Computed values

crystal, symmetry, case, method, remark, result
InGa2N3, P3m1, "neutral Ga-site vacancy (VGa) (site 4 of 4), 36-atom host supercell", GGA-PBE, "doubtful: the moment doesn't fit the electron count, so bands are partly filled on this k-mesh", total spin magnetic moment of the cell 2.859 Bohr magnetons; highest spin magnetic moment among all atomic sites 0.444 Bohr magnetons
BiSbS3, P21/m, "sheet, 2 layers", HSE06@PBE, -, calculated energy gap 1.15 eV
MnP-type nickel germanide, -, "Al-on-Ge substitution (AlGe), 1/16 substitution", GGA-PBE, -, average DOS within approximately ±0.4 eV of the Fermi level 0.331 states/eV per atom
Hf2ZrCN, R3m, -, GGA-PBEsol, -, formation energy from the elements -1.17 eV per atom
tausonite (strontium titanate), -, "neutral O self-interstitial (O_i), 40-atom cell, μi = μi(pure element)", MACE-MPA-0 (machine-learned potential), -, ΔEf 3.58 eV
bismuth oxyselenide (Bi2O2Se), Fmmm, -, GGA-PBEsol, -, compression modulus 87 GPa
TaMoCN, P3m1, "(11-20) surface, 4.4 Å film", r2SCAN+SOC, doubtful: it includes the strain energy of another functional's geometry, surface energy per unit area 2.91 J/m²
BaSrCa4F12, C2/m, -, PBE+D3(BJ), -, electron effective mass m* 0.54 m0